We ran r2SCAN+rVV10 on C12H14N6O (Cc) and found that its elastic constant (C44) is 3.6 GPa, its elastic constant (C55) is 3.6 GPa, its elastic constant (C66) is 2.8 GPa, its elastic constant (C15) is 2.2 GPa, its elastic constant (C25) is 0.0 GPa and its elastic constant (C35) is -0.1 GPa.
When ScAsSe (I4/mmm, #139) is calculated with r2SCAN meta-GGA, the wavelength (dip in reflectance) is 630 nm and the reflectance (dip in reflectance) is 41 %.
We ran r2SCAN meta-GGA on MgZrIr2 (P4/mmm) and found that its interband ε2 (3 eV) is 11 and its interband ε2 (5 eV) is 14.
We ran r2SCAN meta-GGA on Pb2CoPuO8 (P2/m, #10) and found that its electron mass (at 3° from [10−1]) is 0.57 m_e, its electron mass (along b) is 0.98 m_e and its electron mass (at 2° from [101]) is 1.8 m_e.
We ran r2SCAN meta-GGA on Zn2Ga3Al4 (C2/m, #12) and found that its wavelength (dip in reflectance) is 740 nm and its reflectance (dip in reflectance) is 86 %.
We ran r2SCAN meta-GGA on Cu2Au5Si (Cmcm, #63) and found that its mean interband ε2 from 800 to 2500 nm is 55.
We ran r2SCAN meta-GGA on La3ScIn2 (Ibam, #72) and found that its electrons per atom (filled shells, In 5s) is 1.2, its band centre from the Fermi level (filled shells, In 5s) is -5.25 eV, its electrons per atom (filled shells, In 5p) is 2.4 and its band centre from the Fermi level (filled shells, In 5p) is -1.14 eV.
When Mg4GeSe6 (Cc, #9) is calculated with r2SCAN+rVV10, the mean Bader charge (Mg) is 1.66 e, the mean Bader charge (Ge) is 1.05 e and the mean Bader charge (Se) is -1.28 e.
We ran r2SCAN+rVV10 shifted to the HSE06 gap on Cs2LiPuI6 (C2/m, #12) and found that its refractive index at long wavelengths is 1.85, its electronic permittivity is 3.41, its refractive index at 589 nm is 1.89, its birefringence at long wavelengths is 0.020, its birefringence at 589 nm is 0.023 and its Abbe number is 29.
When Na6AuF12 (P-1, #2) is calculated with r2SCAN meta-GGA, the mean electron mass is 19.00 m_e.
When Sc2MgZn5 (Amm2, #38) is calculated with r2SCAN meta-GGA, the reflectance (450 nm) is 52 %, the reflectance (550 nm) is 54 %, the reflectance (633 nm) is 60 % and the reflectance (650 nm) is 61 %.
When Nb5Te (Cmmm) is calculated with r2SCAN meta-GGA, the colour CIELAB (L*) is 80, the colour CIELAB (a*) is 2, the colour CIELAB (b*) is 2 and the colour CIELAB (C*) is 3.